First-principles data

Task: estimate the harmonic transition-state theory on RPBE//rev-vdW-DF2 result for the reaction BHOC(CF3)(CHC(CF3)(O))* → BOC(CF3)(CHC(CF3)(O))* + H* on Rh(211).
Answer: log10 of the forward rate coefficient in s⁻¹ at 200 °C 12.2, log10 of the forward rate coefficient in s⁻¹ at 300 °C 12.4, log10 of the forward rate coefficient in s⁻¹ at 400 °C 12.5 and log10 of the reverse reaction rate per site in s⁻¹ at unit coverages and 300 °C 7.7

Q: What does r²SCAN+rVV10 give for the reaction O-H* + (O)2SiH(NMe2)* → (O)3SiH* + HNMe2 (later ligand exchange; following O-H* + SiH(NMe2)3 → O-SiH(NMe2)2* + HNMe2 and then O-H* + O-SiH(NMe2)2* → (O)2SiH(NMe2)* + HNMe2; the grafted Si is bonded to two O of the surface) on amorphous SiO₂ with 4.1 OH/nm² (surface supercell of 1.45 nm²) (remark: one patch of a glass that a learned potential made)?
A: The zero-point energy correction to the activation energy is 0.00 eV.